With r²SCAN+rVV10, we obtain for a surface Ru atom (bonded to H and 9 Ru; 1.2 Å below the adsorbate-free surface's top heavy atom) beside intact adsorbed Pt(MeCp)Me3 on Ru(0001)-p(2×2)-O (θ = 1/4, hcp sites) (θ = 0.99 nm⁻²) (remark: partly dissociated, with a bond stretched by over 18%) a bond distance R(Ru–H) of 1.92 Å, a lower end of the Ru–Ru bond-length range of 2.56 Å and a longest Ru–Ru bond length of 2.71 Å.